Within RPBE, a single W adatom on Mo(211) (remark: the same calculation in r2SCAN+rVV10 missed its lab check on barriers; the adatom is metastable, as it's lower once it enters or rearranges the surface) is found to have a hopping diffusion barrier in the easiest direction of 0.638 eV, a hopping diffusion barrier in the second easiest direction of 2.451 eV and a barrier for exchange with a surface atom of 1.115 eV.
Na/RuAl(110) (single adatom, bare surface) was studied in rev-vdW-DF2 (remark: the same calculation in r2SCAN+rVV10 missed its lab check on barriers), where its hopping diffusion barrier in the easiest direction equals 0.083 eV and its hopping diffusion barrier in the second easiest direction equals 0.162 eV.
a single Mn adatom on Ag(111) under 3% of biaxial compression was studied in DFT (PBEsol) (remark: not checked against measurements), where its hopping diffusion barrier in the easiest direction equals 0.043 eV.
Within RPBE, isolated Au(ads) on biaxially strained W(110) (ε = −3%, compressive) (remark: not checked against measurements) is found to have a hopping diffusion barrier in the easiest direction of 0.191 eV.
Within DFT (PBEsol), isolated Mn(ads) on biaxially strained Ir(111) (ε = −3%, compressive) (remark: not checked against measurements) is found to have a hopping diffusion barrier in the easiest direction of 0.170 eV.
a lone Nb ad-atom on Rh(110) was studied in RPBE (remark: the same calculation in r2SCAN+rVV10 missed its lab check on barriers; the adatom is metastable, as it's lower once it enters or rearranges the surface), where its hopping diffusion barrier in the easiest direction equals 0.259 eV, its hopping diffusion barrier in the second easiest direction equals 1.634 eV and its barrier for exchange with a surface atom equals 0.277 eV.
isolated Ag(ads) on biaxially strained Ru(0001) (ε = −1.5%, compressive) was studied in DFT (PBEsol) (remark: not checked against measurements), where its hopping diffusion barrier in the easiest direction equals 0.069 eV.
a lone Au ad-atom on Pt(100) was studied in RPBE (remark: the same calculation in r2SCAN+rVV10 missed its lab check on barriers), where its hopping diffusion barrier in the easiest direction equals 0.508 eV and its barrier for exchange with a surface atom equals 0.558 eV.
Within RPBE, Y adatom on θ-TaN(0001) with 1 ML NH at the next N sites (remark: the same calculation in r2SCAN+rVV10 missed its lab check on barriers; it has partly or wholly broken a bond of the surface; an idealized termination) is found to have a hopping diffusion barrier in the easiest direction of 1.654 eV.
a single Bi adatom on clean α-Al$_{2}$O$_{3}$(0001) was studied in DFT (PBEsol) (remark: the same calculation in r2SCAN+rVV10 missed its lab check on barriers), where its hopping diffusion barrier in the easiest direction equals 0.401 eV.
Within r2SCAN+rVV10, a lone Pb ad-atom on Nb(110) (remark: this method missed its lab check on barriers) is found to have a hopping diffusion barrier in the easiest direction of 0.171 eV.
Ti/GaAs(110) (single adatom, bare surface) was studied in DFT (PBEsol) (remark: the same calculation in r2SCAN+rVV10 missed its lab check on barriers; the adatom is metastable, as it's lower once it enters or rearranges the surface; it may sink or react before it hops; it lies within the top layers, so is no ordinary adatom; assumes that the spin changes freely along the path; functionals disagree on its spin), where its hopping diffusion barrier in the easiest direction equals 0.889 eV and its hopping diffusion barrier in the second easiest direction equals 1.263 eV.